Simulation summary

[rev-vdW-DF2] Al(CH2CHCH2)I2* on Al-terminated NiAl(100): zero-point energy change on adsorption = -0.03 eV, net Bader charge on the adsorbate = -2.44 e, work function change on adsorption (one adsorbate per 1.0 nm²) = 0.01 eV, highest harmonic wavenumber of the adsorbate = 2964 cm-1